Calculated properties

GGA-PBE gives AlGaB2N4 (#156) a lowest optical phonon at the zone centre (negative if imaginary) of 134.7 cm⁻¹, a mean electronic relative permittivity of 5.189, a long-wavelength refractive index (mean over directions) of 2.278 and a birefringence (extraordinary less ordinary index) of 0.033.
GGA-PBE gives Ga4Al3ScS12 (#146) a volume of 18.6 Å³ per atom.
GGA-PBEsol gives a neutral Ga vacancy (site 4 of 5) in Ga5AlN6 (Cm) (36-atom cell) (remark: doubtful) a net spin moment of the cell of 3 μB.
PW91 gives a Te dopant on a S site (TeS) in PbNbS2 (#194) (1 in 16) (remark: doubtful: it includes the strain energy of another functional's geometry) a substitution energy of 1.40 eV.
MACE-MPA-0 (machine-learned potential) gives the NiPtSi2(010) surface (#26) (5.9 Å film) a surface energy of 1.77 J/m².
GGA-PBEsol predicts that the SnKAs(10-10) surface (#186) (14.2 Å film) has a work function of 3.48 eV.
GGA-PBEsol predicts that the BiSrO2I(100) surface (#63) (11.7 Å film) has an ionization potential of 6.01 eV.
GGA-PBEsol gives a neutral vacancy on the Si sublattice (VSi) (next to 1 C) in CSi3 (#156) (36-atom cell, Si-rich) a formation energy of -1.28 eV.
revPBE predicts that the KNaCl2(11-20) surface (#166) (8.5 Å film) has an ionization potential of 5.91 eV.
r2SCAN meta-GGA gives the In2PAs(11-20) surface (#160) (4.2 Å film) an ionization potential of 5.47 eV.
GGA-PBE predicts that hexagonal antiperovskite Ba3NSb has a volume of 33.7 Å³ per atom.
r2SCAN meta-GGA predicts that a neutral Ca vacancy in 6R-CaGe2 (R-3m) (24-atom cell, Ca-rich) (remark: doubtful) has a formation energy of 2.72 eV.